| compound | space group | case | theory | remark | formation energy [eV] |
|---|---|---|---|---|---|
| Ag2Cu3In | P3m1 | neutral Cu vacancy (site 1 of 6), 48-atom cell, from the pure elements | SG4 | doubtful: it includes the strain energy of another functional's geometry | 0.77 |
| ZnInGaSe3Te | P1 | neutral In interstitial, 35-atom cell, from the pure elements | DFT (LDA) | doubtful: it includes the strain energy of another functional's geometry | 1.53 |
| LiCuIn₂S₄ | I4̄, no. 82 | neutral indium antisite on the copper site, 40-atom cell, from the pure elements | DFT (PBEsol) | - | 1.60 |
| La3Co2Sn7 | P2/m | neutral Sn vacancy (site 1 of 4), 24-atom cell, from the pure elements | DFT (PBEsol) | - | 1.51 |
| MnFe₆Ga₆ | Immm, no. 71 | neutral gallium monovacancy (6-fold site), 26-atom cell, from the pure elements | PET-OMat-S (machine-learned potential) | - | 1.60 |
| YSc7N8 | Fm-3m | neutral N vacancy (next to 5 Sc and 1 Y), 32-atom cell, from the pure elements | hybrid DFT (HSE06) | doubtful: it includes the strain energy of another functional's geometry | 3.73 |
| TiAu₉ | C2/m, no. 12 | neutral titanium antisite on the gold site (site 2 of 5), 30-atom cell, Au-rich | DFT (PBEsol) | - | 0.02 |
| K₃Ta₂PbO₉ | P3̄m1, no. 164 | neutral potassium monovacancy (site 2 of 2), 30-atom cell, from the pure elements | PET-OMAD-S (machine-learned potential) | - | 4.98 |
| In5As3Sb2 | C2/m | neutral H interstitial, 30-atom cell, from the pure elements | MACE-MPA-0 (machine-learned potential) | - | 0.35 |
| CuSbS₂ (copper antimony disulphide) | P1̄, no. 2 | neutral sulfur monovacancy (4-fold site), 32-atom cell, from the pure elements | hybrid DFT (HSE06) | doubtful: it includes the strain energy of another functional's geometry | 1.29 |
| La₈P₃NTe₄ | R3̄m, no. 166 | neutral interstitial lanthanum, 32-atom cell, from the pure elements | DFT (r2SCAN) | - | 3.10 |
| Rb₃MnH₅ | I4/mcm, no. 140 | neutral manganese monovacancy, 36-atom cell, from the pure elements | hybrid DFT (HSE06) | not the ground state; doubtful: the cell, or its vacuum, may be too small for this result | 1.90 |
| SrCuTeO₆ | P312, no. 149 | neutral oxygen monovacancy, 27-atom cell, from the pure elements | DFT (r2SCAN) | doubtful: the cells may differ in a second way, such as a distortion that only some of them made, so their differences needn't come from the stated change | 0.07 |
| ScZrZn₂ | Fm3̄m, no. 225 | neutral scandium monovacancy, 32-atom cell, from the pure elements | DFT (r2SCAN) | - | 2.53 |
| Zr6PtGe2 | P31m | neutral Pt interstitial, 27-atom cell, from the pure elements | optB88-vdW | doubtful: it includes the strain energy of another functional's geometry | -0.23 |
| FeGaAl | I4mm | neutral Al-on-Fe antisite, 27-atom cell, from the pure elements | DFT (r2SCAN) | doubtful: the cell, or its vacuum, may be too small for this result | 1.31 |